| Crystal | Symmetry | Theory | Result |
|---|---|---|---|
| rubidium sodium technetium oxide (RbNaTcO4) | No. 82 | r²SCAN | Nv at 300 K 8.3e+20 per cm³ |
| CsPd(SO4)2 | P-1 | r²SCAN | Nv at 300 K 7.1e+20 per cm³; valence-band separation Ev1 − Ev2 within the VBM spin channel 0.22 eV; energy separation between the spin-up and spin-down valence-band maxima 0.07 eV |
| barium yttrium iron oxide (Ba3YFe2O9) | No. 156 | r²SCAN+U | Nv at 300 K 7e+20 per cm³; valence-band separation Ev1 − Ev2 within the VBM spin channel 0.00 eV; energy separation between the spin-up and spin-down valence-band maxima 0.54 eV |
| C12H10Cu3N36O2 | P-1 | r²SCAN+rVV10 | Nv at 300 K 8.1e+20 per cm³; valence-band separation Ev1 − Ev2 within the VBM spin channel 0.34 eV; energy separation between the spin-up and spin-down valence-band maxima 0.31 eV |
| cerium manganese tin oxide (CeMn2SnO6) | No. 146 | r²SCAN+U | Nv at 300 K 6.3e+20 per cm³; valence-band separation Ev1 − Ev2 within the VBM spin channel 0.00 eV; energy separation between the spin-up and spin-down valence-band maxima 0.26 eV |
| cesium rubidium titanium bromide (Cs2RbTiBr6) | No. 59 | r²SCAN+U+rVV10 | Nv at 300 K 1.3e+20 per cm³; valence-band separation Ev1 − Ev2 within the VBM spin channel 0.00 eV; energy separation between the spin-up and spin-down valence-band maxima 1.10 eV |
| HfCrFeAl | F-43m | r²SCAN | Nv at 300 K 2.3e+19 per cm³; valence-band separation Ev1 − Ev2 within the VBM spin channel 0.00 eV; energy separation between the spin-up and spin-down valence-band maxima 0.51 eV |
| spinel HgCr2O4 | - | r²SCAN+U | Nv at 300 K 1.7e+21 per cm³; valence-band separation Ev1 − Ev2 within the VBM spin channel 0.00 eV; energy separation between the spin-up and spin-down valence-band maxima 0.90 eV |
| tripod kagome Gd3Mg2Sb3O14 | - | r²SCAN | Nv at 300 K 7.1e+19 per cm³; valence-band separation Ev1 − Ev2 within the VBM spin channel 0.11 eV; energy separation between the spin-up and spin-down valence-band maxima 0.09 eV |
| erbium protactinium vanadium oxide (ErPaV2O8) | No. 82 | r²SCAN | Nv at 300 K 1.1e+20 per cm³; valence-band separation Ev1 − Ev2 within the VBM spin channel 0.23 eV; energy separation between the spin-up and spin-down valence-band maxima 2.55 eV |
| cesium actinium plutonium sulfide (Cs3Ac3PuS8) | No. 166 | r²SCAN+rVV10 | Nv at 300 K 4.4e+19 per cm³; valence-band separation Ev1 − Ev2 within the VBM spin channel 0.02 eV; energy separation between the spin-up and spin-down valence-band maxima 0.47 eV |
| manganese vanadium oxide (Mn2VO4) | No. 1 | r²SCAN+U | Nv at 300 K 1.2e+20 per cm³; valence-band separation Ev1 − Ev2 within the VBM spin channel 0.02 eV; energy separation between the spin-up and spin-down valence-band maxima 1.18 eV |
| europium uranium oxide (Eu6UO12) | No. 148 | r²SCAN | Nv at 300 K 7e+20 per cm³; valence-band separation Ev1 − Ev2 within the VBM spin channel 0.00 eV; energy separation between the spin-up and spin-down valence-band maxima 1.15 eV |
| chromium hafnium tin oxide (CrHfSnO6) | No. 163 | r²SCAN+U | Nv at 300 K 4.7e+20 per cm³; valence-band separation Ev1 − Ev2 within the VBM spin channel 0.00 eV; energy separation between the spin-up and spin-down valence-band maxima 0.51 eV |
| LiTlMoF6 | C2 | r²SCAN+U | Nv at 300 K 6.4e+20 per cm³; valence-band separation Ev1 − Ev2 within the VBM spin channel 0.07 eV; energy separation between the spin-up and spin-down valence-band maxima 1.29 eV |
| Y6NiSi2S14 | P3 | r²SCAN | Nv at 300 K 2.8e+20 per cm³; valence-band separation Ev1 − Ev2 within the VBM spin channel 0.00 eV; energy separation between the spin-up and spin-down valence-band maxima 0.30 eV |
| Ni(SO4)2 | No. 146 | r²SCAN+U | Nv at 300 K 1.2e+21 per cm³; valence-band separation Ev1 − Ev2 within the VBM spin channel 0.00 eV; energy separation between the spin-up and spin-down valence-band maxima 0.16 eV |
| strontium cerium plutonium nitride (Sr4Ce3PuN8) | No. 166 | r²SCAN | Nv at 300 K 2.7e+19 per cm³; valence-band separation Ev1 − Ev2 within the VBM spin channel 0.05 eV; energy separation between the spin-up and spin-down valence-band maxima 0.64 eV |
| rubidium titanium vanadium sulfide (Rb2TiVS4) | No. 70 | r²SCAN+rVV10 | Nv at 300 K 1.4e+20 per cm³; valence-band separation Ev1 − Ev2 within the VBM spin channel 0.00 eV; energy separation between the spin-up and spin-down valence-band maxima 2.08 eV |
| Mn3Cr3Te2O16 | No. 1 | r²SCAN+U | Nv at 300 K 7.3e+19 per cm³; valence-band separation Ev1 − Ev2 within the VBM spin channel 0.37 eV; energy separation between the spin-up and spin-down valence-band maxima 1.75 eV |
| Y2CuB4O10 | No. 14 | r²SCAN | Nv at 300 K 1.4e+21 per cm³; valence-band separation Ev1 − Ev2 within the VBM spin channel 0.00 eV; energy separation between the spin-up and spin-down valence-band maxima 0.33 eV |
| BaAuPuS3 | Cmcm | r²SCAN | Nv at 300 K 2.2e+19 per cm³; valence-band separation Ev1 − Ev2 within the VBM spin channel 0.23 eV; energy separation between the spin-up and spin-down valence-band maxima 1.26 eV |
| magnesium chromium vanadium oxide (Mg2CrV3O8) | No. 148 | r²SCAN+U | Nv at 300 K 6.2e+20 per cm³; valence-band separation Ev1 − Ev2 within the VBM spin channel 0.19 eV; energy separation between the spin-up and spin-down valence-band maxima 1.21 eV |
| cesium chromium tin fluoride (CsCrSnF6) | No. 8 | r²SCAN+U | Nv at 300 K 3.9e+20 per cm³; valence-band separation Ev1 − Ev2 within the VBM spin channel 0.28 eV; energy separation between the spin-up and spin-down valence-band maxima 0.50 eV |
| thallium manganese uranium selenide (Tl3Mn2USe6) | No. 12 | r²SCAN+rVV10 | Nv at 300 K 2.6e+19 per cm³; valence-band separation Ev1 − Ev2 within the VBM spin channel 0.14 eV; energy separation between the spin-up and spin-down valence-band maxima 0.22 eV |
| Mn3TiSb2(PO4)6 | No. 1 | r²SCAN+U | Nv at 300 K 2.5e+20 per cm³; valence-band separation Ev1 − Ev2 within the VBM spin channel 0.48 eV; energy separation between the spin-up and spin-down valence-band maxima 0.05 eV |
| francium uranium bromide (Fr2UBr6) | No. 225 | r²SCAN+U | Nv at 300 K 1.8e+20 per cm³; valence-band separation Ev1 − Ev2 within the VBM spin channel 0.00 eV; energy separation between the spin-up and spin-down valence-band maxima 0.91 eV |
| cesium silver plutonium sulfide (CsAgPu2S4) | No. 63 | r²SCAN+rVV10 | Nv at 300 K 5.7e+18 per cm³; valence-band separation Ev1 − Ev2 within the VBM spin channel 0.21 eV; energy separation between the spin-up and spin-down valence-band maxima 1.26 eV |
| Gd3Y13O24 | P1 | r²SCAN | Nv at 300 K 4.1e+20 per cm³; valence-band separation Ev1 − Ev2 within the VBM spin channel 0.00 eV; energy separation between the spin-up and spin-down valence-band maxima 0.04 eV |
| potassium plutonium bromide (K2PuBr6) | No. 12 | r²SCAN+rVV10 | Nv at 300 K 1.8e+20 per cm³; valence-band separation Ev1 − Ev2 within the VBM spin channel 0.13 eV; energy separation between the spin-up and spin-down valence-band maxima 0.39 eV |
| rubidium yttrium bismuth oxide (Rb2Y2BiO6) | No. 12 | r²SCAN | Nv at 300 K 8.1e+20 per cm³; valence-band separation Ev1 − Ev2 within the VBM spin channel 1.36 eV; energy separation between the spin-up and spin-down valence-band maxima 1.32 eV |
| sodium bismuth chromium sulfide (Na3BiCr2S6) | No. 12 | r²SCAN | Nv at 300 K 8.3e+19 per cm³; valence-band separation Ev1 − Ev2 within the VBM spin channel 0.91 eV; energy separation between the spin-up and spin-down valence-band maxima 0.55 eV |